Simulation summary

| Compound | Symmetry | Case | Theory | Remark | Result |
|---|---|---|---|---|---|
| GeSb2Te4 | R3m | sheet, 1 layer | r²SCAN+rVV10 | doubtful | IP 5.25 eV |
| MgLiBi | F-43m | - | r²SCAN | - | electronic density of states near the Fermi level (within about 0.2 eV) 0.202 states/eV per atom; average band velocity magnitude at E_F 6.335 10⁵ m/s |
| RuPt4 | Immm | (001) surface, 6.9 Å film | GGA-PBE | doubtful: it includes the strain energy of another functional's geometry | surface energy per unit area 1.78 J/m2 |
| indium mononitride | - | (10-10) thin film, about 12 Å thick, with Al for the outermost In | HSE06@PBE | - | calculated band gap 1.13 eV |
| ordered Ga0.5Al0.5N (110) | P4/mmm | 8.3 Å film | HSE06@PBE | - | IP 5.10 eV |
| MgAgSb | F-43m | - | r²SCAN+SOC | - | electronic density of states near the Fermi level (within about 0.4 eV) 0.124 states/eV per atom |
| ordered Si0.5Ge0.25Sn0.25 | P3m1 | neutral Sn-on-Ge antisite (Sn_Ge), 36-atom cell, from the pure elements | DFT-LDA | doubtful: it includes the strain energy of another functional's geometry | formation energy E_f -0.05 eV |
| rubidium hexafluoroantimonate (11-20) | R-3 | 3.9 Å film | r²SCAN | - | electron affinity χ 3.31 eV |
| YScAl2N4 | Cmmm | - | TPSS | - | directional harmonic mean hole mass ⟨1/m_h*⟩⁻¹ 0.272 m_0 |
| 1T-platinum(IV) selenide | P-3m1 | In replacing Pt (In_Pt), 1 in 9 | rev-vdW-DF2 | - | unit cell dimension a 3.796 Å; lattice parameter c 5.137 Å; average nearest-neighbor distance at the 6-coordinate dopant site 2.702 Å; ΔV_atom/V_atom 3.627 % |
| GaAl2As3 | Imm2 | - | GGA-PBEsol | - | unit cell dimension a 4.026 Å; unit-cell parameter b 12.06 Å; lattice parameter c 5.680 Å; mass per unit volume 4.195 g/cm^3; mean nearest-neighbour distance 2.461 Å; min. internuclear distance 2.460 Å |
| Hf3Si3P8 | Imm2 | neutral P self-interstitial (P_i), 28-atom cell | DFT-LDA | - | maximum host-atom displacement 0.218 Å |
| ZrTe2 | P-3m1 | sheet, 2 layers | PBE+D3(BJ) | - | electron work function 4.88 eV |
| Y2ScInN4 (110) | P4mm | 11.9 Å film | GGA-PBEsol | - | mean nearest-neighbour distance 2.266 Å; slab thickness between the outermost nuclei 9.578 Å; min. internuclear distance 2.160 Å |
| Re3N (11-20) | P-6m2 | 8.4 Å film | r²SCAN | - | electronic density of states near the Fermi level (within about 0.2 eV) 0.573 states/eV per atom |
| Cd2AsI (11-20) | R3m | 4.5 Å film | MS2 | - | IP 5.64 eV |
| NbMn | Cmmm | - | DFT-LDA | doubtful: it includes the strain energy of another functional's geometry | ΔH_f 0.12 eV per atom |
| AgCu3O2 | Cmce | - | r²SCAN+D4 | - | calculated band gap 0.72 eV |
| ordered Ga0.6Al0.4As (100) | Imm2 | 4.1 Å film | GGA-PBE | - | electron affinity χ 3.63 eV |
| HfZrTiSe6 | Cm | 2D sheet, 1 layer | PBE+D3(BJ) | - | mean nearest-neighbour distance 2.614 Å; thickness t measured between outermost atomic centres 3.242 Å; unit cell dimension a 3.665 Å; unit-cell parameter b 19.04 Å |
| InGaBAl3P6 | Cm | - | GFN1-xTB (tight binding) | - | cell volume per atom 20.6 Å3/atom |
| Sc5InN6 | C2/m | - | MACE-MPA-0+D3(BJ) (machine-learned potential) | - | min. optical phonon freq. at Γ (imag. as negative) 128.7 cm^-1 |
| Ca4PSbO | I4mm | - | MACE-MPA-0 (machine-learned potential) | without LO-TO splitting | ω_max(Γ) 375 cm^-1 |
| WSSe | R3m | sheet, 2 layers | HSE06@PBE | doubtful | electron affinity χ 2.97 eV |
| TaTiRu2 (110) | P4/mmm | 8.8 Å film | GGA-PBE | - | mean nearest-neighbour distance 2.637 Å; slab thickness between the outermost nuclei 6.757 Å; min. internuclear distance 2.565 Å |
| CrWMo2O12 | P4 | - | DFT-LDA | doubtful: the gap is so narrow that the bands may be crossed or inverted | calculated band gap 0.04 eV |
| ordered Ga0.5Al0.5Sb | Cm | - | PET-OMAD-S (machine-learned potential) | - | cell volume per atom 28.8 Å3/atom |
| Sc2VN3 | P-3m1 | (10-10) surface, 7.9 Å film | DFT-LDA | - | mean nearest-neighbour distance 2.014 Å; slab thickness between the outermost nuclei 6.769 Å; min. internuclear distance 1.833 Å |
| ordered Sn0.5Ge0.5Se2 | P2/m | - | r²SCAN+D3(BJ) | - | unit cell dimension a 6.163 Å; unit-cell parameter b 3.711 Å; lattice parameter c 6.446 Å; mass per unit volume 5.714 g/cm^3; mean nearest-neighbour distance 2.602 Å; cell angle beta (conventional cell) 90.11 deg |
| Nb2BP | P63/mmc | - | GGA-PBE | without LO-TO splitting | ω_max(Γ) 611 cm^-1 |
| Rb4Au7Sn2 | R-3m | - | LAK | doubtful: it includes the strain energy of another functional's geometry | ΔH_f -0.49 eV per atom |
| TaNbO5 | Pm | - | r²SCAN | - | unit cell dimension a 3.839 Å; unit-cell parameter b 3.853 Å; lattice parameter c 6.791 Å |